Simulation summary

Within r2SCAN+rVV10, indium-doped wurtzite Zn₀.₆₇Mg₀.₃₃O (4.17% of the cation sites) with 2.08% compensating cation vacancies (stress-free, one quasi-random Zn29Mg16In2O48 cell) is found to have a volume per cation site of 23.61 Å³, a ratio of the c to the a lattice parameter of 1.556 and a ⟨u⟩ of 0.3944.
Within DD-PBE0 on HSE06 geometries, interstitial W in zinc-blende GaAs [F-43m] (charge +3, spin 3/2, about Td symmetry, nucleus: As with 4 Ga at 2.44 to 2.45 Å, 8.52 Å from the atom with the most spin, mean of 12 alike) (remark: the isotropic part lacks core polarization) is found to have an isotropic part of the ⁷⁵As hyperfine interaction of 1.00 MHz and a ⁷⁵As dipolar hyperfine coupling A_dip (A∥ = A_iso + 2A_dip) of 0.34 MHz.
P_Si substitution at the coincidence-site-lattice interface between tetragonal MoSi₂(110) and a graphene bilayer (most stable site, one solute atom per 0.71 nm², matched at 4:13 surface cells, rotated by 13.9°, graphene strained by 2.1% and 1.8%) was studied in r2SCAN+rVV10 (remark: an idealized interface, with no sites tried inside the graphene), where its shortest P-Mo distance from the solute equals 2.53 Å, its shortest P-Si distance from the solute equals 2.56 Å, its Bader charge of the P solute equals -0.71 e and its V_Voronoi of the P solute equals 16.2 Å³.
Within ωB97M-V/C-PCM//B3LYP-D4, reaction of Zn(OH)(H₂O)₂-OZn(OH)(H₂O)₂ with H2C2O4 in water breaking the Zn-O bond (cluster model of an In, Ga, Zn or Sn oxide such as IGZO or ITO) (3 further explicit waters, etchant at 1 mol/L, a path on which the metal first binds the new group) (remark: this method missed its lab check; the change with temperature is unreliable; the metal has fewer neighbors than in many solids, so may react far more easily than its film; the metal may hold too few waters; ωB97M-V's barriers on metals are below measured ones; forms with a further bridge, which can be much lower, were left out) is found to have a per-bond log10 TST rate (rate in s⁻¹) for 1 M etchant at T = 80 °C of 6.5.
SiH₂ adsorbed on Ni-terminated δ-Ni₂Si(100) (axes b < a < c) precovered with 2.9 PF₃ per nm² (1.05 nm² cell) was studied in RPBE//rev-vdW-DF2 (remark: the same calculation in rev-vdW-DF2 missed its lab check on clean surfaces; the layer rearranges into a higher form than its reference, and a lower one may exist), where its energy of formation from SiH₄(g) and H₂(g) equals -0.47 eV and its change in adsorption energy relative to the clean surface (positive = weaker binding) equals 0.29 eV.
The nitrogen-zirconium pair (Nᵢ–Zr_Al) in wurtzite aluminum nitride [P6₃mc] (charge -1, spin 1/2, about C1 symmetry, nucleus: Al with 5 N at 1.89 to 1.97 Å, 1.89 Å from the atom with the most spin) was studied in PBEsol on HSE06 geometries (remark: this charge is never the stable one), where its ²⁷Al nuclear quadrupole coupling constant (NQCC) equals 4.33 MHz and its N↑ − N↓ in the atom's Voronoi cell equals 0.003 electrons.
Within r2SCAN+rVV10, the band of the antisymmetric Si-O stretch of O bonded to C and Si (mixed with the O-C stretch of CH3 bonded to O; one mode per cell) at the reacting site after the step O-H* + SiPh(OMe)3 → O-SiPh(OMe)2* + MeOH on a-SiO₂ terminated by OH at an areal density of 4.1 nm⁻² (1.5 nm² cell) (remark: not checked against measurements; one small patch, and a learned potential made the glass; the product may have lower forms) is found to have an infrared intensity per cell for polarization perpendicular to the surface of 30 km/mol.
dissociation of adsorbed CH₃C(C)O into adsorbed CH₃CC and adsorbed O on Si-terminated MnP-type RhSi(011) (axes b < a < c) precovered with 15.2 Si atoms/nm² (1.58 nm² cell) was studied in harmonic transition-state theory on optB88-vdW//rev-vdW-DF2 (remark: the same calculation in rev-vdW-DF2 missed its lab check on clean surfaces' barriers; the surface itself rearranges; the barrier may be too high, as the path starts above the reactants' lowest state), where its log10 of the forward rate constant in s⁻¹ at 200 °C equals 1.1, its log10 of the forward rate constant in s⁻¹ at 300 °C equals 3.1 and its log10 of the forward rate constant in s⁻¹ at 400 °C equals 4.6.
Within transition-state theory on r2SCAN+rVV10, the reaction N-H* + N-InMe2* → (N)2InMe* + CH4 (later ligand exchange; following N-H* + InMe3 → N-InMe2* + CH4; the grafted In is bonded to one N and two NH2 of the surface) on β-Si3N4(0001) with 6.0 NH2 and 6.0 NH per nm² (1.50 nm² cell) (remark: this method missed its lab check on barriers) is found to have a common logarithm of the barrier-crossing rate coefficient in s⁻¹ at 100 °C of -2.6, a common logarithm of the barrier-crossing rate coefficient in s⁻¹ at 200 °C of 0.6, a common logarithm of the barrier-crossing rate coefficient in s⁻¹ at 300 °C of 2.8 and a common logarithm of the barrier-crossing rate coefficient in s⁻¹ at 400 °C of 4.3.
Within LAK on r2SCAN geometries, an O atom (bonded to 1 Ga and 3 Zn; 3.20 Å from the defect) at an O vacancy holding one H (charge +1; as H on metal; the missing O was bonded to 3 Ga; nearest metals Ga at 1.8 Å, Ga at 1.9 Å, Ga at 2.5 Å, Zn at 3.4 Å and Zn at 3.6 Å) in a-Ga-Zn-O (cation ratio Ga:Zn = 1:2) (remark: such values missed their lab check; a learned potential made the glass; includes a lasting rearrangement of the glass) is found to have a ¹⁷O quadrupole coupling C_Q (eQV_zz/h) of -2.29 MHz.
An O atom (in HO2Ru; bonded to Ru, and to 2 Si of the surface) of reacted RuO4 (split into HORu (with H from the slab, on C) and 3 × O (on Si)) on Si(111) surface with each topmost Si atom capped by one CH₃ (coverage 0.87 per nm²) was studied in r2SCAN ΔSCF on r2SCAN+rVV10 geometries (remark: its lab check passed, but had no case like this; other products may be lower), where its binding energy E_b of the oxygen 1s level with respect to the vacuum level of the surface without adsorbates (calibrated to one measured line) equals 535.84 eV.
Within B3LYP-D4/C-PCM, the intermediate of the Si(OSiH₃)(OH)₂-OSiH₃ + F⁻ reaction (Si–O cleavage, aqueous, SiO₂ cluster model) (1 further explicit water, etchant at 1 mol/L, associative path; at this point: adduct) is found to have an internuclear distance of the scissile Si–O bond to the leaving group of 1.747 Å, a Si-F bond length (entering group) of 1.773 Å and an angle of the new bond relative to the bond to the leaving group of 179 °.
The tungsten-tin pair (WHf–SnHf) in monoclinic hafnium oxide [P2₁/c] (charge -2, spin 1, about C1 symmetry, nucleus: Sn with 4 O at 2.16 to 2.47 Å, part of the defect, 3.25 Å from the atom with the most spin) was studied in HSE06, where its N↑ − N↓ in the atom's Voronoi cell equals 0.003 electrons, its s-projected spin magnetization within the atom's PAW sphere equals -0.001 electrons and its p-projected spin magnetization within the atom's PAW sphere equals 0.003 electrons.
An In atom (neighbours O at 2.12, 2.13, 2.14, 2.16, 2.19 and 2.24 Å; nearest metal Zn at 3.05 Å; 2.8 Å from the defect) at interstitial H (charge +1; as a hydroxyl; nearest metals Ga at 2.3 Å, In at 2.5 Å, Zn at 2.5 Å, In at 2.8 Å and In at 3.4 Å) in amorphous InGaZnO₄ was studied in r2SCAN (remark: not checked against measurements; a learned potential made the glass; includes a lasting rearrangement of the glass; without the cell's charged background, about 0.2 eV higher per unit of positive charge; with the core hole its sign may differ), where its initial-state chemical shift of the In 1s binding energy from its mean in the defect-free film equals -0.69 eV and its initial-state In 1s core-level binding energy shift relative to the same atom in the defect-free structure equals -0.54 eV.
Within optB88-vdW//rev-vdW-DF2, Mo((CH₃)₃CN)2Cl₂* -> Mo(CH₃C(CH₂)(CH₃)N)((CH₃)₃CN)Cl₂* + H* on Mo(110) with 14.3×10¹⁴ Al cm⁻² preadsorbed (1.75 nm² cell) (remark: the same calculation in rev-vdW-DF2 missed its lab check on clean surfaces' barriers; an adsorbed state may be short-lived; it may split as it lands) is found to have a barrier height from the adsorbed reactant to the transition state of 1.06 eV.
the reaction Ru(acac)2(CO)2* + H* → Ru(acac)(CO)2* + Hacac* on Ru(0001) (Hacac: acetylacetone (enol), acac: acetylacetonate) was studied in harmonic transition-state theory on optB88-vdW//rev-vdW-DF2 (remark: the same calculation in rev-vdW-DF2 missed its lab check on barriers; a lower path, on which other bonds change too, may exist; an H atom lies under the surface at this top, so a lower path may exist; only an estimate, as no saddle converged), where its base-10 logarithm of the per-site forward rate constant in s⁻¹ at 200 °C and unit coverages equals 2.5, its base-10 logarithm of the per-site forward rate constant in s⁻¹ at 300 °C and unit coverages equals 4.6 and its base-10 logarithm of the per-site forward rate constant in s⁻¹ at 400 °C and unit coverages equals 6.1.
Within r2SCAN+rVV10, an isolated V adatom on the clean (010) surface of NiSi (space group Pnma, shortest axis b) (remark: this method missed its lab check on barriers; the adatom is metastable, as it's lower once it enters or rearranges the surface; probably depends on the cell's size; functionals disagree on its spin; the thin slab distorts; the surface is metastable, as it has a lower form) is found to have a lowest-barrier direction's hop activation energy of 1.354 eV and an adatom migration barrier for hopping in the second most favorable direction of 1.881 eV.
Within r2SCAN+rVV10, polar orthorhombic (Pca21) HfO₂ with Y on 12.5% of the cation sites and compensating vacancies on 3.12% of the O sites (clamped to the polar phase's (001) plane at 0% biaxial strain, in its own lowest orientation, one quasi-random Hf28Y4O62 cell) is found to have an effective coordination number of Y of 6.8, a mean bond length around Y of 2.285 Å, an effective coordination number of Hf of 6.5, a mean bond length around Hf of 2.124 Å, an effective coordination number of O of 3.4 and a mean bond length around O of 2.137 Å.
A Ga atom (neighbours O at 1.80, 1.84, 1.84 and 1.94 Å; nearest metal Ga at 3.29 Å; 2.43 Å from the defect) at interstitial H (charge +1; as a hydroxyl; nearest metals Ga at 2.4 Å, In at 2.6 Å, In at 2.7 Å, In at 3.4 Å and In at 3.6 Å) in a-In-Ga-O (cation ratio In:Ga = 3:1) was studied in r2SCAN (remark: such values missed their lab check; a learned potential made the glass), where its ⁷¹Ga quadrupolar coupling constant C_Q equals 22.7 MHz and its asymmetry parameter η of the electric field gradient tensor equals 0.86.
Within r2SCAN ΔSCF on HSE06+D3(BJ) geometries, an O atom (bonded to 4 Hf at 2.12 to 2.26 Å; 2.4 Å from the defect's centre; 6.5 Å into the amorphous HfO2 from the interface) at an O vacancy (charge 0; 4.2 Å into the amorphous HfO2 from the interface) in a stack of single-layer WSe₂ with an amorphous HfO₂ overlayer (remark: atoms' shifts narrowly missed their lab check; one small model of the interface) is found to have an O 1s CLS vs. the same atom with the defect absent of 0.24 eV.
wurtzite AlN alloyed with Mg and Si at 8.33% and 8.33% of the cation sites, respectively ((0001) film at 0% biaxial strain, one quasi-random Al40Mg4Si4N48 cell, lowest unconstrained path found for polarization reversal in 48 formula units) was studied in HSE06 on r2SCAN+rVV10 geometries (remark: not checked against measurements), where its polarization reversal barrier equals 80.1 meV per formula unit.
Within r2SCAN, an O atom (bonded to 4 Zn; 3.03 Å from the defect) at interstitial H (charge +1; as a hydroxyl; nearest metals Zn at 2.2 Å, Zn at 2.3 Å, Zn at 2.5 Å, Zn at 2.8 Å and Zn at 2.9 Å) in a-In-Zn-O (cation ratio In:Zn = 1:5) (remark: such values missed their lab check; a learned potential made the glass) is found to have a ¹⁷O quadrupole coupling C_Q (eQV_zz/h) of 3.12 MHz and an asymmetry parameter η of the electric field gradient tensor of 0.61.
Within rev-vdW-DF2, Mo at the coincidence interface of Rh(111) with two sheets of graphene (one solute atom per 0.81 nm², matched at 13:16 surface cells, rotated by 13.9°, graphene strained by -1.6% and -1.6%) (remark: not checked against measurements; an idealized interface, with no sites tried inside the graphene) is found to have a solute segregation energy to the lowest-energy site from a substitutional site in bulk Rh (negative if bound) of -0.36 eV.
Within HSE06-D3(BJ)//r2SCAN+rVV10, the reaction Ga(C2H5)3* → Ga vacancy + Ga(C2H5)3(g) at a top Ga atom (originally bonded to 6 F) on sixfold-coordinated site on GaF₃(011̄2) (2.01 nm² cell) (remark: not checked against measurements; a state may be metastable) is found to have an energy to desorb the etch product of 2.85 eV.
the splitting of SiH₃CH₃* into CH₃* and SiH₃* on the silicon-terminated (101̄2) face of TaSi₂ already carrying 17.7 adsorbed tantalum atoms per square nanometer (1.53 nm² cell) was studied in RPBE//rev-vdW-DF2 (remark: it may split as it lands; the layer has a lower arrangement that the search missed; the barrier may be too high, as the path starts above the reactants' lowest state), where its barrier height from the adsorbed reactant to the transition state equals 0.90 eV.
Within HSE06 ΔSCF on r2SCAN+rVV10 geometries, a surface Ti atom (bonded to 5 O, and to F of the adsorbate; 1.3 Å below the adsorbate-free surface's top heavy atom; one of 2 alike) beside reacted F2 (split into 2 × F (on Ti)) on hydroxylated anatase TiO2(001), with 4.7 terminal OH per nm² (coverage 0.78 per nm²) (remark: its lab check passed, but had no case like this; the real surface's full reconstruction is left out; other products may be lower; less sure for a transition metal in a compound) is found to have a ΔE_B(Ti 2p3/2) relative to the substrate line of -0.03 eV.
the product complex for the gas-phase ligand-exchange reaction MoO₂(CH₃)Cl + Al(CH₃)₃ → MoO₂(CH₃)₂ + Al(CH₃)₂Cl (singlet) was studied in ωB97X-D3(BJ), where its entropy change from the isolated reactants at 298 K and 1 bar equals -192.0 J/(mol K), its r(O–Al) for the extra bond linking the two reactants equals 1.86 Å, its Mayer bond index of the additional O–Al bond joining the two reactants equals 0.63 and its Hirshfeld group charge Q of the atoms originating from the first reactant equals 0.02 e.
Within G0W0@ωB97X-D3(BJ)//ωB97X-D3(BJ), gaseous GaEt2 (name: diethylgallium) (remark: not checked against measurements) is found to have a binding energy of occupied level 13 counted down from the HOMO, degenerate levels counted once of 23.7 eV, a binding energy of occupied level 14 counted down from the HOMO, degenerate levels counted once of 23.8 eV and a binding energy of occupied level 15 counted down from the HOMO, degenerate levels counted once of 25.5 eV.
Within r2SCAN+rVV10 on rev-vdW-DF2 geometries, an ordered monolayer of the carboxylic acid C13H23F3O2 (R-COOH → RCOO* + ½ H2, R = 12,12,12-trifluorododecyl) on Rh(111) (clean surface) (4.6 molecules per nm², 2 per cell) (remark: this kind of calculation missed its lab check; such changes were mostly too negative) is found to have a work function shift ΔΦ on coating of 0.13 eV.
adsorbed MoO₂Br₂ on tetragonal MoSi₂(112) (Si termination, 7.3 H/nm² preadsorbed) (1.24 nm² cell) was studied in rev-vdW-DF2 (remark: the surface itself rearranges; the layer rearranges into a higher form than its reference, and a lower one may exist), where its r_max(Mo–O), adsorbate-internal bonds equals 2.13 Å.
Si on Y's site next to a vacancy of O in cubic Y2O3 [Ia-3] (charge +3, C1 symmetry) was studied in PBEsol at r2SCAN's lattice, where its average distance between the defect Si atom and 4 neighboring O atoms equals 1.693 Å.
Within r2SCAN, an O atom (bonded to 2 In, 1 Ga and 1 Zn at 1.84 to 2.30 Å) in amorphous In-Ga-Zn oxide (In:Ga:Zn = 4:1:1) (defect-free, quenched sample 6) (remark: such values missed their lab check; a learned potential made the glass) is found to have a ¹⁷O quadrupole coupling C_Q (eQV_zz/h) of -2.80 MHz and an asymmetry parameter η of the electric field gradient tensor of 0.12.